Calculated properties

- hexagonal Pd3Mg2Y3 (P63/mcm): r²SCAN ΔE_f -0.73 eV atom⁻¹
- orthorhombic Ag2SiTe2S (Cmc21): r²SCAN+rVV10 ΔE_f -0.15 eV atom⁻¹